DFT results

[HSE06] cubic Ba₂InNbO₆ (barium indium niobium oxide) in Fm3̄m, cubic: theoretical energy gap = 5.12 eV